Computed values

P-AuBr, freestanding sheet, 3 layers; revTPSS; conduction-band effective mass: 0.68 m₀
Cu₂SO₄ in Fddd, freestanding sheet, 1 layer; PBE0+D3(BJ)-ATM; ionization energy: 6.63 eV
hcp Ag(0001), 12.0 Å film; WC; WF: 4.59 eV; vs observed: Ag (phase not stated): work function 4.26 eV (relatively uncertain value, photoemission)
Fe₂SSe in P4mm, freestanding sheet, 2 layers; DFT (LDA) (remark: doubtful); electronic DOS in a window of about ±0.2 eV centered on the Fermi energy: 0.626 states/eV per atom
tantalum molybdenum nitride TaMoN₂ in P-3m1; DFT-PBE; formation energy from the elements: -0.68 eV per atom
TiAl intermetallic in C2/m, (001) facet, 13.0 Å film; PET-MAD-S 1.6 (machine-learned potential); specific surface energy: 2.53 J/m^2
BeTe in F-43m, (110) surface, 7.9 Å film; DFT-HSE06; E_vac − E_CBM: 3.26 eV
rock-salt TiC(001) in Fm-3m, 6.4 Å film; WC (remark: doubtful: it includes the strain energy of another functional's geometry); specific surface energy: 1.94 J/m^2; vs observed: TiC (Fm-3m): mean surface energy 1.19 J/m² (face)